Simulation summary

| Crystal | Theory | Remark | Result |
|---|---|---|---|
| *CH3CN + *O → *CH2CN + *OH on Mo(110) | harmonic transition-state theory on r2SCAN+rVV10//rev-vdW-DF2 | the same calculation in rev-vdW-DF2 missed its lab check on barriers | log10 of the forward rate constant in s⁻¹ at 200 °C, per site at unit coverages -6.3; log10 of the forward rate constant in s⁻¹ at 300 °C, per site at unit coverages -3.0; log10 of the forward rate constant in s⁻¹ at 400 °C, per site at unit coverages -0.6; log₁₀(k_−1/s⁻¹), reverse step, per site with θ = 1 for each reacting adsorbate, T = 300 °C 8.9 |
| the reaction CHCHO* → HCO* + CH* on Ru(0001) | harmonic transition-state theory on optB88-vdW//rev-vdW-DF2 | the same calculation in rev-vdW-DF2 missed its lab check on barriers | log10 k_fwd (s⁻¹) at 200 °C 7.6; log10 k_fwd (s⁻¹) at 300 °C 8.5; log10 k_fwd (s⁻¹) at 400 °C 9.1; log₁₀(k_−1/s⁻¹), reverse step, per site with θ = 1 for each reacting adsorbate, T = 300 °C 6.8 |